First-principles data

* extra hydrogen atom in an interstitial position near the (001) Si/SiO₂ boundary (atomistic model 3), 5.6 Å deep in the amorphous SiO₂ measured from interface #1, number of bonds: 1 to O for charge +1 e, 1 to Si for charge -1 e: HISS (remark: one site in one model; one charge is only metastable; a lower state of another sort isn't counted; the same calculation in HSE06 missed its lab check) Et − Ev (+1/0), Si 1.76 eV
* Al₂O₃/Si(001) interface with a nearby oxygen vacancy, interface 2 (bottom Si(001) face against a-Al₂O₃), d = 3.8 Å into the Al₂O₃, site bonded to 3 Al atoms: HISS (remark: one site in one model; includes a wider rearrangement of the stack; not converged with the cell's size; an unsure charge correction; a lower structure may be missing; the same calculation in HSE06 missed its lab check) Et − Ev (+2/0), Si 0.59 eV
* N DB with two Si back bonds near the Si₃N₄/(001) Si interface, 4.4 Å into the a-Si₃N₄ from interface 1: TASK (remark: one site in one model; one charge is only metastable; the glass itself may hold the carrier; the same calculation in HSE06 missed its lab check) Et − Ev (0/-1), Si -0.54 eV
* HfSiO₄/Si(001) interface with a nearby oxygen vacancy, depth 0.4 Å in a-HfSiO₄ from interface 1, top Si(001) face/HfSiO₄, site bound to 1 Si and 1 Hf: HISS (remark: one site in one model; a metastable level in HSE06; the same calculation in HSE06 missed its lab check) Et − Ev (+1/0), Si 0.15 eV
* an O vacancy near the interface of Hf0.5Zr0.5O2/SiO2 on Si(001), 1.8 Å into the amorphous Hf0.5Zr0.5O2 from interface 3, the second interface of SiO2 with Hf0.5Zr0.5O2, at a site bonded to 1 Hf + 1 Si: HISS (remark: one site in one model; one charge is only metastable; not converged with the cell's size; the same calculation in HSE06 missed its lab check) Et − Ev (+1/0), Si -1.57 eV
* threefold-coordinated Si atom bonded to two Si and one O, close to the HfO₂/Si(001) interface, distance from interface 1 0.5 Å, within Si, upper (001) face adjoining HfO₂: r²SCAN (remark: one site in one model; one charge is only metastable; the same calculation in HSE06 failed its lab check) Et − Ev (0/-1), Si 0.78 eV
* N DB with two Si back bonds near the Si₄O₅N₂/(001) Si interface, 4.5 Å into the a-Si₄O₅N₂ from interface 2: TASK (remark: one site in one model; one charge is only metastable; the same calculation in HSE06 missed its lab check) Et − Ev (0/-1), Si -0.77 eV
* an O vacancy near the interface of Si2N2O on Si(001), 2.3 Å into the amorphous Si2N2O from interface 2, at a site bonded to 2 Si: r²SCAN (remark: one site in one model; one charge is only metastable; includes a wider rearrangement of the stack; the same calculation in HSE06 missed its lab check) Et − Ev (+2/+1), Si -0.27 eV, Et − Ev (+2/0), Si -0.77 eV, Et − Ev (+1/0), Si -1.27 eV